Simulation summary

Q: What does r²SCAN give for K2RuTaO6 (space group Fm-3m)?
A: The saturation magnetization is 0.00 T.

Q: What does r²SCAN give for Ba4CaGe (space group P4/nmm, tetragonal)?
A: The saturation magnetization is 0.00 T.

Q: What does r²SCAN give for Sr4TaP (space group P-3m1, trigonal) (remark: the magnetic order is undecided)?
A: The saturation magnetization is 0.03 T and the absolute value of the spin polarization at EF is 8 %.

Task: estimate the r²SCAN result for LiBaAcIrO6 (space group F-43m).
Answer: saturation magnetization 0.00 T

Q: What does r²SCAN give for Sc5C3As (space group Cmcm, orthorhombic) (remark: the magnetic order is undecided)?
A: The saturation magnetization is 0.08 T and the absolute value of the spin polarization at EF is 51 %.

Task: estimate the r2SCAN+U result for rock-salt CoO (space group Fm-3m, cubic).
Answer: saturation magnetization 0.00 T and energy gain of the FM state over the most stable alternative spin configuration -69 meV per magnetic atom

Q: What does r²SCAN give for CsBaLaIrO6 (space group F-43m, cubic)?
A: The saturation magnetization is 0.00 T.

Task: estimate the r2SCAN+U result for Ni2InAlO5 (space group P-1, triclinic) (remark: the magnetic order is undecided).
Answer: saturation magnetization 0.24 T